DFT results

Sr2Pt4GaAl3 (P-4m2); r2SCAN meta-GGA; Bader volume averaged over Sr sites 17.6 Å³; Bader volume averaged over Pt sites 30.9 Å³; Bader volume averaged over Ga sites 15.3 Å³; Bader volume averaged over Al sites 7.7 Å³